Computed values

## Nb2SiO5 (P-1)
r2SCAN results
average volume per atom: 12 Å³ per atom

## CuNi4O5 (#12), (101) surface
r2SCAN+U results
valence band maximum below the vacuum level: 4.6 eV

## PtTe (#166)
r2SCAN results
crystallographic density Dx: 11.34 g/cc
signed distance to the hull of all other phases (positive above): -12 meV atom⁻¹
E_coh per atom: 4.36 eV atom⁻¹
density of states at the Fermi level: 0.45 per eV per atom

## SrB2O3F2 (#150)
HSE06 results
average volume per atom: 10 Å³ per atom

## FeRhO3 (#194)
PBE0 results
computed direct gap Eg^dir: 3.06 eV
crystallographic density Dx: 6.51 g/cc
signed distance to the hull of all other phases (positive above): -5 meV atom⁻¹

## Mn8Si (#42)
r2SCAN results
ΔEf: -0.1 eV atom⁻¹

## Ag3GaSnO5 (#12)
r2SCAN+rVV10 results
ΔEf: -1.1 eV atom⁻¹

## ScZr2NbFe8 (#156), (10-12) surface
r2SCAN+rVV10 results
E_surf: 2.7 J/m^2

## Co2PdGa3 (P-3m1), double counting: fixed, bands: pbesol, kelvin: 600
PBEsol+DMFT at 600 K with a fixed double counting results
magnetic-ion PDOS normalized to the total DOS at the poorer DMFT gap edge (0 when the gap is absent or determined by a wide band): 0.00 %

## ordered AsTeI0.25Cl0.75 (#160), (0001) surface
r2SCAN+rVV10 results
E_surf: 0.2 J/m^2

## BiPO4 (#62), (001) surface
r2SCAN results
E_surf: 0.5 J/m^2

## Y3TiO6 (#14)
r2SCAN+U results
remark: the magnetic order is undecided
magnetization M: 0.1 μ_B/atom

## AcS2 (#2)
r2SCAN results
crystallographic density Dx: 6.24 g/cc
signed distance to the hull of all other phases (positive above): 28 meV atom⁻¹
E_coh per atom: 5.28 eV atom⁻¹

## SrMgGe2 (#62)
r2SCAN results
ΔEf: -0.5 eV atom⁻¹

## HgSc2S4 (#227)
r2SCAN results
crystallographic density Dx: 4.43 g/cc
signed distance to the hull of all other phases (positive above): -8 meV atom⁻¹
E_coh per atom: 4.55 eV atom⁻¹

## Fe2Ni2PdAs4 (#12)
r2SCAN+rVV10 results
average volume per atom: 15 Å³ per atom

## In2N (#156)
r2SCAN results
ΔEf: 0.0 eV atom⁻¹

## anti-Ruddlesden–Popper Ca4As2O (#139)
diffusion Monte Carlo on cohesion (with LDA's fixed nodes) results
diffusion Monte Carlo cohesive energy: 4.18 eV atom⁻¹

## CaF2 (#191)
r2SCAN results
ΔEf: -4.0 eV atom⁻¹
experimental value: CaF2 (Fm-3m): formation enthalpy -1219.6 kJ/mol

## Sr2Fe3O6Te (#139)
HSE06 results
maximum on-site magnetic moment: 3.70 μ_B
Js: 0.00 T
ferromagnetic stabilization energy relative to the lowest competing magnetic order: -336 meV per magnetic atom

## MnFeAs (Cmc21)
r2SCAN results
ΔEf: -0.1 eV atom⁻¹

## Mn2Rh2H (#64)
r2SCAN results
incompressibility: 164 GPa

## Pd3Ge2 (#63)
r2SCAN results
incompressibility: 151 GPa

## BeScON (Pca21)
HSE06 results
computed direct gap Eg^dir: 1.94 eV

## BN (#55)
G₀W₀@r2SCAN results
computed lowest direct G₀W₀ quasiparticle gap including SOC: 8.75 eV
lowest direct bandgap relative to the fundamental bandgap (one-shot GW with spin-orbit interaction): 1.35 eV

## RbFeRh2O6 (#148)
r2SCAN+U results
crystallographic density Dx: 4.58 g/cc
signed distance to the hull of all other phases (positive above): 80 meV atom⁻¹
density of states at the Fermi level: 0.47 per eV per atom

## Ba3Fe2Sc2P2O5 (#139)
r2SCAN results
ΔEf: -2.5 eV atom⁻¹

## Be13C5N2 (#123)
r2SCAN results
computed bandgap: 2.0 eV

## YZrNi2Si2 (#187)
r2SCAN results
ρ(300 K) for 8 nm × 8 nm wire from r2SCAN: 39.5 micro-ohm cm

## W7Ge3 (P4/mmm)
r2SCAN results
crystallographic density Dx: 15.23 g/cc
signed distance to the hull of all other phases (positive above): 220 meV atom⁻¹
E_coh per atom: 6.52 eV atom⁻¹
density of states at the Fermi level: 0.46 per eV per atom

## Mn3CoNi2 (#12)
r2SCAN results
shear modulus: 71 GPa
E-modulus: 182 GPa

## LaCr3As3 (#11)
r2SCAN+rVV10 results
crystallographic density Dx: 6.49 g/cc
signed distance to the hull of all other phases (positive above): 100 meV atom⁻¹
E_coh per atom: 4.18 eV atom⁻¹
density of states at the Fermi level: 0.37 per eV per atom